- MgHf2Ni4Al in P-3m1, (10-10) surface plane, 10.7 Å film: MACE-MPA-0 (machine-learned potential) surface energy 2.20 J/m2